{"compound": "gallium(III) phosphide", "space_group": "#216", "system": "Si on P's site at the Ga core of the Lomer edge dislocation, Burgers vector 1/2⟨110⟩, line along ⟨110⟩, glide plane (001), core structure: 5/7 ring, one defect per 15.4 Å of line", "method": "r2SCAN meta-GGA", "remark": "not checked against measurements; includes the potential of a charged line, which depends on the cell; the crystal between the cell's cores is strongly sheared", "transition level above the bulk valence band (+1/0, at the core) [eV]": 0.41, "transition level above the bulk valence band (0/-1, at the core) [eV]": 0.41}
{"compound": "SiO₂(101) (α-cristobalite, 4.9 single silanols/nm²)", "system": "band of the Si-O stretch of OH bonded to Si (mixed with the motion of the slab's own bonds; bend of OH bonded to Si; the lower in wavenumber of 2 such; 2 modes per cell) at the reacting site after the step Mg-O-H* + HfCl4 → Mg-O-HfCl3* + HCl (earlier: MgCp2 binds at O-H and loses Cp as CpH, then H2O replaces the grafted group's Cp with OH, releasing CpH), in-plane cell area of 1.6 nm²", "method": "rev-vdW-DF2", "remark": "the product may have lower forms", "mean length of the stretching bonds [Å]": 1.643}
{"compound": "the aqueous cleavage of the Ge-H bond of GeH2(SiH3)-H (a cluster model of SiGe) by OH⁻ with N(CH3)4⁺", "system": "3 further explicit waters, etchant at 1 mol/L, its parts already together, direct path with no adduct", "method": "ωB97M-V/C-PCM//B3LYP-D4", "remark": "this method missed its lab check; the change with temperature is unreliable; rough, as its top isn't a saddle; ωB97M-V's barriers for Ge and SiGe are far above those from measured etch rates", "log10 of the Eyring rate per bond in s⁻¹ (80 °C, 1 mol/L of preassociated etchant)": -7.1}
{"compound": "hafnon (hafnium orthosilicate)", "system": "titanium–yttrium complex (Ti_Hf–Y_Hf), charge -1, atom: Ti with 8 O at 1.98 to 2.37 Å, part of the defect", "method": "r2SCAN meta-GGA", "Bader charge of Ti (ground state) [e]": 2.39}
{"compound": "Au", "space_group": "Fm-3m", "system": "Os migration by the vacancy mechanism, on Au's site, paired with a vacancy of Au", "method": "PBEsol on r2SCAN geometries", "remark": "not checked against measurements; a moment differs between the k-meshes", "migration barrier (in all three dimensions) [eV]": 1.82, "solute-vacancy binding energy (positive if they attract) [eV]": 0.02}
{"compound": "reaction Cu(acac)2(g) + Si2H6(g) → Cu(s) + 2 SiH3OC(CH3)(CHC(CH3)(O))(g)", "system": "acac: acetylacetonate", "method": "RPBE//rev-vdW-DF2", "remark": "this method missed its lab check, putting depositions too far uphill", "electronic reaction energy [eV]": -1.12, "reaction free energy with each gas at 1 bar (200 °C) [eV]": -1.05, "reaction free energy with each gas at 1 bar (300 °C) [eV]": -1.05, "reaction free energy with each gas at 1 bar (400 °C) [eV]": -1.04}
{"compound": "individual Cl atom on an uncovered RuO₂(110) substrate", "method": "rev-vdW-DF2", "remark": "the same calculation in r2SCAN+rVV10 missed its lab check on barriers", "hopping diffusion barrier in the easiest direction [eV]": 0.457}
{"compound": "Ge(111), with one H on each top Ge atom", "system": "etch step (*Ge)3GeH + I(g) → (*Ge)3Ge• + HI(g) (I• taking H), 1.25 nm² cell", "method": "HSE06-D3(BJ)//r2SCAN+rVV10 with a ωB97M-V cluster correction", "remark": "not checked against measurements; without the halogen atom's spin-orbit coupling", "reaction energy (from the separated reactants to the separated products) [eV]": -0.11}